Calculations on a surface O atom (bonded to H, and to N of the adsorbate; accepting an H bond from O, donating an H bond to O; 0.5 Å above the adsorbate-free surface's top heavy atom) beside reacted NH (turned into H2NO (with OH from the slab, on Si)) on α-quartz SiO2(0001) with 9.7 geminal silanols per nm² (coverage 0.70 per nm²) with PBEsol ΔSCF on r2SCAN+rVV10 geometries (remark: its lab check passed, but had no case like this; other products may be lower) yield a core-level O 1s binding energy (from the vacuum level of the adsorbate-free surface, calibrated to one measured line) of 539.26 eV and a core-level O 1s binding-energy shift (relative to the substrate's own line) of 1.28 eV.
With HSE06 ΔSCF on r2SCAN+rVV10 geometries, we obtain for a surface O atom (bonded to H and 2 Al, and to Mg of the adsorbate; donating 2 H bonds to O; 0.1 Å above the adsorbate-free surface's top heavy atom; one of 2 alike) beside intact adsorbed MgCp2 on hydroxylated α-Al2O3(0001), with 15.3 bridging OH per nm² (coverage 0.73 per nm²) (remark: its lab check passed, but had no case like this; partly dissociated, with a bond stretched by over 18%) a core-level O 1s binding energy (from the vacuum level of the adsorbate-free surface, calibrated to one measured line) of 535.90 eV and a core-level O 1s binding-energy shift (relative to the substrate's own line) of 1.74 eV.
With PBEsol ΔSCF on r2SCAN+rVV10 geometries, we obtain for a surface O atom (bonded to 3 Hf, and to Hf of the adsorbate; 1.3 Å below the adsorbate-free surface's top heavy atom) beside the adsorbed product of the step O-Hf(OMe)3* + H2O → O-Hf(OH)(OMe)2* + MeOH (earlier: Hf(OMe)4 monomer binds at O-H and loses OMe as MeOH) on hydroxylated (-111) face of monoclinic-phase HfO$_2$ bearing 2.3 terminal and 2.3 bridging OH groups per square nanometer (0.76 nm⁻² coverage) (remark: its lab check passed, but had no case like this; the product may have lower forms) a core-level O 1s binding energy (from the vacuum level of the adsorbate-free surface, calibrated to one measured line) of 535.47 eV and a core-level O 1s binding-energy shift (relative to the substrate's own line) of 0.13 eV.